DFT results

| formula | space group | case | functional | remark | result | expt. |
|---|---|---|---|---|---|---|
| La2SbSe | R-3m | - | HSE06 hybrid DFT | - | computed band gap 0.00 eV | - |
| Ca2AuGa | P4/mmm | neutral Ga vacancy, 32-atom cell, from the pure elements | HSE06 hybrid DFT | doubtful: it includes the strain energy of another functional's geometry | formation energy 0.84 eV | - |
| β-Mn3Al9Si | - | - | r2SCAN meta-GGA | - | lattice constant a 7.461 Å; lattice constant c 7.693 Å | a = 7.5, c = 7.772 Å (β, hexagonal) |
| Al5InGa2P2As6 | Cm | - | DFT (PBEsol) | - | hole mass (harmonic mean over directions) 0.214 m_e; energy of mixing from In3GaPAs3 and Al3GaPAs3 in the P3m1 structure 1.597 meV/atom | - |
| SrLaCoH6 | F-43m | neutral La vacancy, 36-atom cell | HSEsol | - | density of states within about 0.4 eV of the Fermi level 0.090 states/eV per atom; spin polarisation near the Fermi level 99.94 %; largest spin moment on one atom 0.939 μB | - |
| ScCo2Mg | Cmcm | - | r2SCAN meta-GGA | doubtful: the cells may be in different spin or electronic states, so their differences needn't come from the stated change | density of states within about 0.4 eV of the Fermi level 0.766 states/eV per atom; shear modulus (Hill average) 63.25 GPa; Young's modulus (Hill average) 160.6 GPa | - |
| Ti2IrPtCu2Al2 | P-4m2 | neutral Pt vacancy, 32-atom cell, from the pure elements | r2SCAN meta-GGA | - | formation energy 3.53 eV | - |
| CaHfN2 | R-3m | - | r2SCAN meta-GGA | - | shear modulus (Hill average) 142.8 GPa; Young's modulus (Hill average) 340.6 GPa; elastic constant C11 403.5 GPa; elastic constant C12 90.63 GPa; elastic constant C13 75.41 GPa; elastic constant C33 374.9 GPa | - |
| CoAl5 | P-3m1 | (10-10) face, 7.3 Å film | HSE06 hybrid DFT | - | computed band gap 0.00 eV | - |
| La3Zn2 | I4/mmm | Gd substituting for La (13-fold site), 1 in 15 | HSE06 hybrid DFT | doubtful: it includes the strain energy of another functional's geometry | substitution energy 0.03 eV | - |
| Mn2Rh3Ge | Cmmm | (0 1 0) face, 19.2 Å film | HSE06 hybrid DFT | doubtful: it includes the strain energy of another functional's geometry | surface energy 1.79 J/m² | - |
| Ti3Zn2Ga | Cmmm | - | MACE-MPA-0 (machine-learned potential) | - | formation energy -0.31 eV per atom | - |
| Nb5Te4 | I4/m | Bi on the Nb site (12-fold site), 1 in 15 | WC | doubtful: it includes the strain energy of another functional's geometry | substitution energy 2.96 eV | - |
| In2Al2PSb2As | Cmm2 | - | DFT (PBEsol) | doubtful: the gap is so narrow that the bands may be inverted | mean electron effective mass 0.05 electron masses | - |
| Pb3CdS2Se2 | R-3m | - | DFT (PBEsol) | - | lowest optical phonon at the zone centre (negative if imaginary) 41.08 cm⁻¹ | - |
| Pt3In8Ga | Pm-3m | neutral antisite In on the Pt sublattice, 24-atom cell | HSE03 | - | density of states within about 0.4 eV of the Fermi level 0.277 states/eV per atom | - |